## N₂NiO₆(001) surface (#2)
r2SCAN+U+rVV10 results
surface energy: 0.1 J/m²

## HfN₂Ti(202̄3) surface (#194)
r²SCAN results
surface energy: 2.1 J/m²

## PdY₂(210) surface (#62)
r²SCAN results
surface energy: 1.1 J/m²

## AlCuGaLiS₄(100) surface (#82)
r2SCAN+rVV10 results
surface energy: 0.9 J/m²

## C₂HfTa₂(011̄1) surface (#164)
r²SCAN results
surface energy: 2.1 J/m²

## KMoPb₁₄S₁₆(110) surface (#139)
r2SCAN+rVV10 results
surface energy: 0.4 J/m²

## full-Heusler AlFe₂Ta(111) surface, NSP calculation
r²SCAN results
remark: may be polar
surface energy: 3.8 J/m²

## Al₃MnSc₂(112̄0) surface (#166)
r²SCAN results
surface energy: 1.7 J/m²

## CsPb(213) surface (#142)
r2SCAN+rVV10 results
surface energy: 0.3 J/m²

## Co₅Na₂O₁₀(001) surface (#2)
r2SCAN+U+rVV10 results
remark: may be polar
surface energy: 1.1 J/m²

## Cu₃N₄Ni₉Zn₄(100) surface (#221), NSP calculation
r²SCAN results
surface energy: 1.4 J/m²

## O₄TeTl(101̄1) surface (#166)
r2SCAN+rVV10 results
surface energy: 0.3 J/m²

## Cd₂Zn(011̄1) surface (#164)
r2SCAN+rVV10 results
surface energy: 0.6 J/m²

## YSc3C3 (R3c), (21-31) surface
r²SCAN results
remark: may be polar
surface energy: 1.8 J/m²

## Ba₃GeI₂(021) surface (#12)
r²SCAN results
surface energy: 0.3 J/m²

## BeO₄Rh₂(120) surface (#62)
r²SCAN results
surface energy: 2.3 J/m²